DFT results

According to HLE17, trigonal Pb6Se5Te (P-3m1) has a calculated widest gap near the Fermi level of 1.185 eV and a calculated gap between filled and empty levels of 1.185 eV.

At the HSE06 level, Cs2K2Mg4SbAs3 (I4mm) shows a density of 3.506 g/cm³, a mean distance to the nearest neighbour of 3.024 Å, a lattice constant a of 6.606 Å, a lattice constant c of 17.10 Å, a mean distance from Sb to its 4 nearest neighbours of 2.887 Å and a mean distance from As to its 4 nearest neighbours of 2.741 Å.

At the PBEsol+D3 level, tetragonal AuCu2Zn (I4/mmm) shows a density of states within about 0.2 eV of the Fermi level of 0.287 states/eV per atom and a mean Fermi velocity of 11.57 10⁵ m/s.

According to r²SCAN, a Mg-on-Zn substitution in zinc blende ZnS (1 out of 16) has a substitution energy of -1.24 eV.

According to GGA-PBEsol, monoclinic ordered Hg0.4Zn0.6Se0.2S0.6Te0.2 (Pm) has a volume of 24.0 Å³/atom.

According to r²SCAN, the (110) facet of tetragonal Mg3Sc4Ru (P4/mmm) (9.1 Å thick film) has a density of states within about 0.2 eV of the Fermi level of 0.990 states/eV per atom.

At the PBEsol+DMFT level, rhombohedral Ti3Cr2C2N3 (R-3m) shows a largest lasting moment of a d shell in the paramagnet of 1.983 μB and a largest instantaneous moment of a d shell of 2.574 μB.

At the GGA-PBEsol level, the neutral Sc vacancy (4-fold site) in tetragonal Sc5Se4 (I4/m) (supercell of 27 atoms) shows a density of states within about 0.4 eV of the Fermi level of 0.805 states/eV per atom.

According to PET-OMat-S (machine-learned potential), a neutral Ni vacancy (next to 2 Fe, 2 Mn and 8 Ni) in MnFeNi6 (P4/mmm) (32-atom cell, from the pure elements) has a defect formation energy of 1.81 eV.

According to HSE06, the (010) facet of orthorhombic CaLaNiCu (Amm2) (5.9 Å thick film) has a density of states within about 0.2 eV of the Fermi level of 0.606 states/eV per atom.

According to r²SCAN, a (110) film of PtGe2 (about 11 Å thick, with Ni for the outermost Pt) has a density of states within about 0.2 eV of the Fermi level of 0.345 states/eV per atom.

According to HSE06, the (110) facet of tetragonal Rh5CoAl4 (P4/mmm) (4.2 Å thick film) (remark: doubtful: it includes the strain energy of another functional's geometry) has a surface energy of 2.15 J/m2.